Computed values

1. (-111)-oriented monoclinic HfO2 after surface hydroxylation (2.3 × 10¹⁴ terminal and 2.3 × 10¹⁴ bridging OH groups/cm²), surface Hf atom (bonded to 6 O, and to O of the adsorbate; 1.8 Å below the adsorbate-free surface's top heavy atom; one of 2 alike) beside reacted tBuCOOH (split into C5H9O2 (on Hf) and H (on O)), coverage 0.76 per nm²: r²SCAN on r²SCAN+rVV10 geometries (remark: other products may be lower) Hf Bader charge (ground state) 2.67 e, QTAIM charge of Hf in the presence of the core hole, including the hole's charge 2.82 e
2. gaseous ReF4, name: rhenium tetrafluoride: ωB97X-D3(BJ) Re(center)–F(ligand) distance 1.856 angstrom, smallest ∠(F–Re–F) 90 degrees, θ_max(F–Re–F) 180 degrees
3. nucleophilic attack by F⁻(aq) on the SiON model cluster Si(NH2)2(OH)-OSiH3 with rupture of the Si–O bond, 3 further explicit waters, etchant at 1 mol/L, associative path: ωB97M-V/C-PCM//B3LYP-D4 (remark: this method missed its lab check) Gibbs energy of activation at 25 °C taken as the largest increase from the reactants or any preceding minimum 65.3 kJ mol⁻¹, common logarithm of the transition-state theory (TST) rate per bond per second in 1 molar etchant at 25 °C 1.4
4. gaseous tetrakis(dimethylamido)titanium (Ti(NMe2)4), C atom (bonded to 3 H and N; one of 8 alike), isolated molecule: RPBE ΔSCF on r²SCAN+rVV10 geometries C 1s CEBE (vs. vacuum, calibrated to one measured line) 290.70 eV, ΔEB(C 1s) relative to C bound to 4 H in CH4(g) -0.14 eV
5. amorphous Ga2O3, O atom (bonded to 3 Ga at 1.85 to 1.96 Å) (the higher in coupling of 2 such), defect-free, quenched sample 2: r²SCAN (remark: such values missed their lab check; a learned potential made the glass) oxygen-17 quadrupolar coupling C_Q 5.18 MHz, quadrupolar asymmetry parameter ηQ 0.17
6. B-doped Σ11(113)[1-10] symmetric tilt grain boundary in bcc Mo, interstitial, 3.04 solute atoms per nm²: r²SCAN shortest B–Mo interatomic distance 2.23 angstrom, Bader charge of the B solute -1.17 e, increase in normal expansion over the pure, solute-free grain boundary 0.08 angstrom
7. aqueous-phase ring-opening Si–O cleavage by HF at the Si(OH)2-O linkage of Si(OH)2O(SiH2O)2 (a cluster model of strained SiO2), 3 further explicit waters, etchant at 1 mol/L, associative path: PBE0-D3(BJ)/SMD//B3LYP-D4 (remark: this method missed its lab check) Gibbs energy of activation at 25 °C taken as the largest increase from the reactants or any preceding minimum 52.9 kJ mol⁻¹, common logarithm of the transition-state theory (TST) rate per bond per second in 1 molar etchant at 25 °C 3.5
8. fourth transition state in the aqueous cleavage of the Si-O bond of Si(OH)F2-OH by acid hydrolysis with H3O⁺, 3 further explicit waters, etchant at 1 mol/L, associative path; at this point: Si-O breaks: B3LYP-D4/C-PCM interatomic distance r(Si-O) for the bond to the departing group 2.615 angstrom, imaginary frequency (absolute value) 76 cm⁻¹
9. dried amorphous SiO2 with strained, exposed Si sites, 1.4 free OH/nm² and adsorbed SiH2I2, coverage 0.69 per nm², intact: RPBE-D3//r²SCAN+rVV10 (remark: the same calculation in r2SCAN+rVV10 missed its lab check; one small patch, and a learned potential made the glass; the surface is metastable, as it has a lower form; at best metastable, as a reacted form is lower in r2SCAN+rVV10) Ead (negative values indicate attraction to the surface) -0.63 eV
10. gas-phase reaction Si(iPr)F3 → SiHF3 + propene: PBE0-D3(BJ) (remark: not checked against measurements) Δ‡H at 298 K (one step) 338.3 kJ mol⁻¹, one-step activation entropy at 298 K and 1 bar -3 J/(mol K)
11. gaseous Ir(thd)(CO)2⁻, doublet, anion of: dicarbonyl(2,2,6,6-tetramethyl-3,5-heptanedionato)iridium: ωB97X-D3(BJ) Hirshfeld partial charge on iridium 0.12 e, Hirshfeld charge on the 2,2,6,6-tetramethyl-3,5-heptanedionato ligand -0.88 e, Hirshfeld charge on each CO ligand -0.12 e, Hirshfeld spin population ρ_spin(Ir) 0.02, Hirshfeld spin population on the 2,2,6,6-tetramethyl-3,5-heptanedionato ligand 0.96, spin population per CO ligand (Hirshfeld) 0.01
12. B2H6 on an amorphous InGaZnO4 film surface with [OH] = 6.9 nm⁻², coverage 0.86 per nm², reacted: split into B2H5 (on O) and H (on Ga), 1 B-H bond opened: HSE06-D3//r²SCAN+rVV10 (remark: not checked against measurements; one small patch, and a learned potential made the glass; the surface is metastable, as it has a lower form; other products may be lower) reactive adsorption energy relative to the gas-phase molecule (negative = exothermic) -1.39 eV
13. gas-phase reaction In(NMe2)3 + NH3 → In(NH2)(NMe2)2 + HNMe2: transition-state theory on ωB97M(2)//PBE0-D3(BJ) (remark: not checked against measurements; the saddle lies below the separated products; the reactants first form a complex; the barrier from the reactants' complex may be much higher) log10 of the rate per molecule in s⁻¹ at a co-reactant partial pressure of 100 Pa and 200 °C 4.0, log10 of the rate per molecule in s⁻¹ at a co-reactant partial pressure of 100 Pa and 300 °C 3.8, log10 of the rate per molecule in s⁻¹ at a co-reactant partial pressure of 100 Pa and 400 °C 3.6
14. GaN(0001) with H background coverage around the reaction site, reaction CH3* + H* → CH4(g) (recombinative desorption) at two neighbouring top atoms (In-CH3 and Ga-H), H on three top atoms in four, 1.05 nm² cell: HSE06-D3(BJ)//r²SCAN+rVV10 (remark: not checked against measurements) ΔE_rxn (separated products) 1.33 eV, reaction energy ΔE before by-product desorption, products adsorbed 0.99 eV, energy cost of desorbing the gaseous product from the surface 0.34 eV
15. 3C-SiC (space group F-43m), I on C's site: r²SCAN I–Si nearest-neighbour bond length for charge +3 2.39 angstrom, magnitude of the I displacement from its lattice site for defect charge +3 0.00 angstrom, I–Si nearest-neighbour bond length for charge +2 2.40 angstrom, magnitude of the I displacement from its lattice site for defect charge +2 0.05 angstrom, I–Si nearest-neighbour bond length for charge +1 2.43 angstrom, magnitude of the I displacement from its lattice site for defect charge +1 0.03 angstrom
16. supported cluster of 5 ruthenium atoms on bare β-Si3N4(0001), lowest form found, unreacted with the surface: r²SCAN+rVV10 (remark: this method missed its lab check; the surface is metastable, as it has a lower form) energy per atom to break the cluster up completely into isolated adatoms on the surface 0.10 eV, binding energy of one atom to the rest of the adsorbed cluster, relative to an isolated adatom (positive if bound) -0.10 eV, formation energy per metal atom (reference: bulk metal) 1.25 eV, per-atom atomisation energy of the adsorbed cluster into gas-phase atoms, leaving the clean slab 5.42 eV, fragmentation energy, N → 3 + 2 atoms, both fragments adsorbed -0.73 eV